First-principles data

Q: What does r2SCAN meta-GGA give for EuVO4 (001) (I41/a, no. 88) (film 8.5 angstroms in thickness)?
A: The E_vac − E_VBM is 7.29 eV.

Q: What does DFT (PBEsol) give for CsLiCdTe2 (100) (I-4m2, no. 119) (film 9.2 angstroms in thickness)?
A: The E_vac − E_VBM is 4.92 eV.

Task: estimate the HISS result for Al2NP (110) (Pmc21, no. 26) (film 15.1 angstroms in thickness).
Answer: E_vac − E_VBM 5.96 eV

Task: estimate the HSE06 hybrid DFT result for In3Ga2P3Sb2 (010) (Cm, no. 8) (film 8.4 angstroms in thickness).
Answer: E_vac − E_VBM 5.37 eV

Task: estimate the DFT (PBEsol) result for a two-dimensional structure of Sb6SeTe8.
Answer: E_vac − E_VBM 4.96 eV

Task: estimate the r2SCAN meta-GGA result for KTlO (010) (C2/m, no. 12) (film 3.6 angstroms in thickness).
Answer: E_vac − E_VBM 4.29 eV

Q: What does DFT (PBEsol) give for ordered In0.5Al0.5P (110) (I-42d, no. 122) (film 4.0 angstroms in thickness)?
A: The E_vac − E_VBM is 5.74 eV.

Q: What does HSE06 hybrid DFT give for InGaSSe (100) (Pmn21, no. 31) (film 5.8 angstroms in thickness)?
A: The E_vac − E_VBM is 6.03 eV.

Q: What does r2SCAN meta-GGA give for BiGaSe3 (010) (P21/m, no. 11) (film 3.9 angstroms in thickness)?
A: The E_vac − E_VBM is 6.09 eV.

Q: What does WC give for Ga2Al2BAs5 (11-20) (R3m, no. 160) (film 5.8 angstroms in thickness)?
A: The E_vac − E_VBM is 4.64 eV.

Q: What does r²SCAN+rVV10 give for a two-dimensional structure of ordered MoSe0.5Te1.5 (C2/m, no. 12) (thickness of 2 layers)?
A: The E_vac − E_VBM is 5.28 eV.

Q: What does SCAN give for ordered Bi2S2.5Se0.5 (010) (C2/m, no. 12) (film 8.1 angstroms in thickness)?
A: The E_vac − E_VBM is 5.55 eV.

Task: estimate the r²SCAN+rVV10 result for a two-dimensional structure of SnS2 (R-3m, no. 166) (thickness of 3 layers).
Answer: E_vac − E_VBM 7.06 eV
As measured, SnS2 (P-3m1) has an ionisation energy of 6.54 eV.

Q: What does r2SCAN meta-GGA give for the (100) surface of RbKBi2O4 (C2) (16.3 Å film)?
A: The E_vac − E_VBM is 5.28 eV.

Task: estimate the HLE17 result for Mg2CdS3 (010) (Fdd2, no. 43) (film 6.0 angstroms in thickness).
Answer: E_vac − E_VBM 7.30 eV

Task: estimate the HSE06 hybrid DFT result for a two-dimensional structure of InSiTe3.
Answer: E_vac − E_VBM 5.69 eV

Task: estimate the r²SCAN+rVV10 result for a sheet of InGaSTe (remark: doubtful).
Answer: E_vac − E_VBM 5.20 eV

Q: What does DFT (PBEsol) give for alpha-OsP4 (010) (film 18.7 angstroms in thickness)?
A: The E_vac − E_VBM is 5.39 eV.

Task: estimate the DFT-LDA result for a film with its surfaces parallel to the (010) planes of OsTe2 (ca. 13 Å thick, outermost tellurium exchanged for selenium).
Answer: E_vac − E_VBM 5.08 eV

Q: What does DFT-LDA give for SrAl2Ge2O8 (11-20) (P-3, no. 147) (film 8.0 angstroms in thickness)?
A: The E_vac − E_VBM is 5.88 eV.

Q: What does HISS give for the (100) surface of Al3AsSb2 (I-4m2) (10.6 Å film)?
A: The E_vac − E_VBM is 5.54 eV.

Q: What does rev-vdW-DF2 give for a two-dimensional structure of WO2F2 (Cc, no. 9) (thickness of 2 layers)?
A: The E_vac − E_VBM is 9.00 eV.

Q: What does HSEsol+SOC give for HfO2 (100) (Pbcn, no. 60) (film 9.8 angstroms in thickness)?
A: The E_vac − E_VBM is 8.49 eV.

Task: estimate the HSEsol result for a two-dimensional structure of Sb6STe8 (remark: doubtful).
Answer: E_vac − E_VBM 5.57 eV

Task: estimate the HISS+SOC result for LaVO4 (001) (I41/a, no. 88) (film 14.8 angstroms in thickness).
Answer: E_vac − E_VBM 8.48 eV

Task: estimate the r²SCAN+rVV10 result for the (11-20) surface of Y2CS (P63/mmc) (7.3 Å film).
Answer: E_vac − E_VBM 3.39 eV

Task: estimate the PBEsol+D3 result for a two-dimensional structure of InGa3Se3S (Pm, no. 6) (thickness of 2 layers) (remark: doubtful).
Answer: E_vac − E_VBM 5.29 eV

Task: estimate the HSE06 hybrid DFT result for the (100) surface of InAl4As3Sb2 (C2) (18.8 Å film).
Answer: E_vac − E_VBM 5.35 eV

Q: What does r²SCAN+D3(BJ) give for a two-dimensional structure of USb2O6 (C2/m, no. 12) (layer count 1)?
A: The E_vac − E_VBM is 6.62 eV.

Q: What does TASK give for a (010) film of Cu2SiS3 (about 11 Å thick (on the ordered crystal's own axes), with Se for the outermost S)?
A: The E_vac − E_VBM is 4.35 eV.

Task: estimate the DFT-LDA result for ZrP2O7 (001) (Pnnm, no. 58) (film 10.9 angstroms in thickness).
Answer: E_vac − E_VBM 8.39 eV

Q: What does HSE06 hybrid DFT give for W substituting for Mo (WMo) in a sheet of Cu2MoSe4 (1/4 substitution)?
A: The E_vac − E_VBM is 5.87 eV.